DFT results

* GaRhSc (Pnma, no. 62): MACE-MPA-0 (machine-learned potential) (remark: without LO-TO splitting) ω_max(Γ) 249 cm-1
* CuN2 (R-3m, no. 166): rev-vdW-DF2 (remark: without LO-TO splitting) ω_max(Γ) 339 cm-1